HSE06 predicts that Sn₂Ge₃SSe₄ (space group Cm) has a computed widest gap near the Fermi level of 0.233 eV and a computed gap between filled and empty levels of 0.233 eV.
WC predicts that the (0 1 0) face of Sc₅Bi (space group Cmmm) (13.9 Å thick) has a computed band gap of 0.0 eV.
CAM-B3LYP gives Ga substituting for As (6-fold site) in alpha-As2Te3 (space group C2/m) (1 in 12) a computed widest gap near the Fermi level of 2.933 eV and a computed gap between filled and empty levels of 2.933 eV. In experiments on undoped As2Te3 (C2/m), the band gap is 1.0 eV (298 K).
HSE06 predicts that the (0 1 0) face of Ga₃NP₂ (space group Imm2) (21.9 Å thick) has a computed smallest direct gap of 1.133 eV.
r2SCAN50 gives TiI₂O₇ (space group Cmc2₁) a computed widest gap near the Fermi level of 6.992 eV and a computed gap between filled and empty levels of 6.992 eV.
HSE06 gives the point defect Bi_{Sn} in YZnSn (space group P6₃/mmc) (site fraction 1/12) a substitution energy of 0.4 eV.
r2SCAN gives Ga7BIn4P8As4 (space group Fmm2) a mean electron mass of 0.15 electron masses.
vdW-DF-C09 predicts that a neutral Cu-on-Ge antisite in CaYCu2Ge2 (space group P-3m1) (24-atom cell) has a density of states within about 0.4 eV of the Fermi level of 0.468 states/eV per atom.
r2SCAN+D3(BJ) gives a sheet of Hf2SSe3 (space group P21/m) (1 layer) (remark: doubtful) a mean electron mass of 0.39 electron masses.
PBEsol+D3(BJ) gives the point defect B_{Ge} in spinel Mg₂GeO₄ (site fraction 1/8) a net spin moment of the cell of 1 μB and a largest spin moment on one atom of 0.160 μB.
LDA gives Hg₈SeTe₇ (space group P4̄2m) a computed gap between filled and empty levels of 0.000 eV.
PBEsol predicts that PdPt₃Ge₂ (space group Pmc2₁) has a bulk modulus of 197 GPa.